DFT results

With LDA (VWN), we obtain for Br in #71 (remark: doubtful: it includes the strain energy of another functional's geometry) an energy per atom referenced to the Cmce structure of 45.47 meV/atom.